First-principles data

DFT (r2SCAN) predicts that CaPtAgGa2 (P4/nmm) has a density of states at the Fermi energy of 0.48 per eV per atom.
DFT (r2SCAN) predicts that YScSe2 (R-3m) has a density of states at the Fermi energy of 0.55 per eV per atom.
DFT (r2SCAN) gives La6In5Bi intermetallic (Immm) a density of states at the Fermi energy of 0.71 per eV per atom.
DFT (r2SCAN) gives Y5MgPd6 intermetallic (Immm) a density of states at the Fermi energy of 0.53 per eV per atom.
DFT (r2SCAN) gives Y2IrCu intermetallic (Fm-3m) a density of states at the Fermi energy of 0.57 per eV per atom.
DFT (r2SCAN) gives the zirconium iridium boride ZrIr3B4 (P6_3/m) a density of states at the Fermi energy of 0.32 per eV per atom.
DFT (r2SCAN) gives HfNi5 intermetallic (F-43m) a density of states at the Fermi energy of 0.71 per eV per atom.
DFT (r2SCAN) gives ZrNb2Al intermetallic (P4/mmm) a density of states at the Fermi energy of 0.97 per eV per atom.
DFT (r2SCAN) gives CaCu2Sn2 intermetallic (C2/m) a density of states at the Fermi energy of 0.34 per eV per atom.
DFT (r2SCAN) gives Ni3AlSi (C2/m) a density of states at the Fermi energy of 0.43 per eV per atom.
r2SCAN+rVV10 gives the yttrium zinc selenide Y6ZnSe4 (Cmcm) a density of states at the Fermi energy of 0.66 per eV per atom.
DFT (r2SCAN) gives Mg2NiZn3 intermetallic (R-3m) a density of states at the Fermi energy of 0.29 per eV per atom.
DFT (r2SCAN) gives Y2Cu2Sn3 intermetallic (Cmcm) a density of states at the Fermi energy of 0.28 per eV per atom.
DFT (r2SCAN) predicts that the europium iron antimonide EuFe4Sb12 (Im-3) has a density of states at the Fermi energy of 0.33 per eV per atom.
DFT (r2SCAN) predicts that the hafnium niobium ruthenium boride Hf2NbRu5B2 (P4/mbm) has a density of states at the Fermi energy of 0.29 per eV per atom.
r2SCAN+rVV10 predicts that the silver tin arsenide AgSn2As3 (Cc) has a density of states at the Fermi energy of 0.015 per eV per atom.